Calculated properties

| Compound | Symmetry | Functional | Vibrationally corrected r²SCAN volume at 300 K [A^3/atom] |
|---|---|---|---|
| AlZn₅ | Cmmm, #65 | r2SCAN, at 300 K with vibrations | 15.08 |